compound  case  functional  remark  isotropic hyperfine interaction with the ²⁹Si nucleus [MHz]  anisotropic ²⁹Si hyperfine constant b (A∥ = a + 2b) [MHz]
c-silicon  Yᵢ, charge +1, spin 1, about C3v symmetry, nucleus: Si with 4 Si at 2.35 to 2.36 Å, 5.99 Å from the atom with the most spin, mean of 3 alike  r2SCAN on HSE06 geometries  the ground state is unsure; the isotropic part lacks core polarization  -10.6  -0.20